DFT results

## antiperovskite SnFe3C [Pm-3m]
r2SCAN results
remark: With all its spins parallel, the crystal lies 63 meV per spin above this order in r2SCAN, which is far more than in the model. So its spins don't follow the model, and none of these values can be relied on
mean Fe spin moment together with the spin it induces in its surroundings: 2.2 Bohr magnetons